{"formula": "Sc2InGaN4", "sg": "P4/mmm", "xc": "MACE-MPA-0 (machine-learned potential)", "ΔHf [eV atom⁻¹]": -0.86}
{"formula": "m-hafnium oxide", "xc": "SevenNet-l3i5+D3(BJ) (machine-learned potential)", "ΔHf [eV atom⁻¹]": -3.63, "experiment": "formation enthalpy -1117.6 kJ/mol (monoclinic, 298 K, combustion calorimetry)"}
{"formula": "CuPt-ordered InGaP2", "xc": "PET-OMat-S (machine-learned potential)", "ΔHf [eV atom⁻¹]": -0.29}
{"formula": "MoW2Te6", "case": "sheet", "xc": "LAK", "remark": "doubtful: it includes the strain energy of another functional's geometry", "ΔHf [eV atom⁻¹]": 0.00}
{"formula": "zinc metasilicate", "sg": "C2/m", "xc": "SevenNet-0 (machine-learned potential)", "ΔHf [eV atom⁻¹]": -2.09, "experiment": "ZnSiO3 (orthorhombic, Pbca): formation enthalpy -1232 kJ/mol"}
{"formula": "NbSTe", "sg": "R3m", "xc": "PET-OMAD-S (machine-learned potential)", "remark": "doubtful: it includes the strain energy of another functional's geometry", "ΔHf [eV atom⁻¹]": -0.75}
{"formula": "ScLa2FeO6", "sg": "R-3", "xc": "GGA-PBEsol", "remark": "not the ground state", "ΔHf [eV atom⁻¹]": -2.98}
{"formula": "Bi3SbSe3Te3", "sg": "Pm", "xc": "PET-MAD-S 1.6+D3(BJ) (machine-learned potential)", "ΔHf [eV atom⁻¹]": -0.31}
{"formula": "Ge2BiSbTe4Se", "sg": "Cm", "xc": "MACE-MPA-0 (machine-learned potential)", "ΔHf [eV atom⁻¹]": -0.15}
{"formula": "high-temperature clinoenstatite (magnesium metasilicate)", "sg": "C2/c", "xc": "r²SCAN", "ΔHf [eV atom⁻¹]": -3.11, "experiment": "MgSiO3 (enstatite, Pbca): formation enthalpy -3.2129 eV/atom (298 K)"}
{"formula": "Zr3NbC4", "sg": "R-3m", "xc": "SevenNet-0 (machine-learned potential)", "ΔHf [eV atom⁻¹]": -0.80}
{"formula": "NiPtPdAu", "sg": "Cm", "xc": "GGA-PBE", "ΔHf [eV atom⁻¹]": 0.06}
{"formula": "Pt4Al2P3I3", "sg": "P3m1", "xc": "PET-OMAD-S (machine-learned potential)", "ΔHf [eV atom⁻¹]": -0.35}
{"formula": "Sr2TiSnO6", "sg": "I4/m", "xc": "SevenNet-l3i5+D3(BJ) (machine-learned potential)", "ΔHf [eV atom⁻¹]": -2.79}
{"formula": "SiGeO4", "sg": "P21", "xc": "SevenNet-0 (machine-learned potential)", "ΔHf [eV atom⁻¹]": -2.23}
{"formula": "HfVS4", "sg": "P2/c", "xc": "PBE+D3(BJ)", "ΔHf [eV atom⁻¹]": -1.26}